Simulation summary

crystal & system & theory & remark & result \\
\hline
CH$_{3}$NCH$_{2}$(ads) on NiAl(100) with Al termination & - & rev-vdW-DF2 & - & ΔE$_{ZPE}$ upon adsorption 0.04 eV; adsorbate net charge from Bader charge analysis -1.59 e; ΔΦ upon adsorption (1 adsorbate per 1.0 nm²) -0.40 eV; ω$_{max}$ of the adsorbate (harmonic) 2972 1/cm \\
HF-mediated Ge–O bond scission in the SiGe model cluster GeH$_{2}$(SiH$_{3}$)-OH in water & plus 3 explicit H2O, etchant conc. 1 M, proceeding associatively & r2SCAN-D4/SMD//B3LYP-D4 & this method missed its lab check & product-complex free energy at 25 °C, referenced to the free reactants 12.7 kJ mol⁻¹ \\
gaseous Co(CO)2(NO)(NMe3) & name: dicarbonyl(nitrosyl)(trimethylamine)cobalt & G0W0@ωB97X-D3(BJ)//ωB97X-D3(BJ) & not checked against measurements; spin-contaminated & IE of occupied level 7, numbered from the top with degenerate levels merged 9.2 eV; IE of occupied level 8, numbered from the top with degenerate levels merged 10.8 eV; IE of occupied level 9, numbered from the top with degenerate levels merged 11.1 eV; IE of occupied level 10, numbered from the top with degenerate levels merged 13.7 eV; IE of occupied level 11, numbered from the top with degenerate levels merged 14.0 eV; IE of occupied level 12, numbered from the top with degenerate levels merged 14.1 eV \\
gaseous InMe2(OMe) & name: methoxodimethylindium & binary-encounter-Bethe (BEB) theory on Hartree-Fock orbitals with an ωB97M-V threshold & not checked against measurements & total ionization cross section at an incident electron energy of 10 eV 0.221 Å²; total ionization cross section at an incident electron energy of 12 eV 0.945 Å²; total ionization cross section at an incident electron energy of 15 eV 2.16 Å² \\